Computed values

rhombohedral sodium metaniobate (#161), uniaxial [0001] strain of -0.75% by HSE06@PBE => computed VBM–CBM gap 4.68 eV; vs lab value: unstrained NaNbO3 (Pbcm): band gap = 3.4 eV (approximate typical value)
InGaS2, sheet by HSE06@PBE => computed VBM–CBM gap 2.96 eV
Hf2Sn2PI (#99) by optB86b-vdW => computed VBM–CBM gap 0.00 eV
KNaLi2Se2 (P4mm), +1% biaxial strain in the (001) plane by PBE0@PBE => computed VBM–CBM gap 3.72 eV